DFT results

Formula & Space group & Method & Remark & Formation energy from the elements [eV atom⁻¹] \\
\hline
Ba4V2Se5S3 & P1 & vdW-DF2 & doubtful: it includes the strain energy of another functional's geometry & -1.70 \\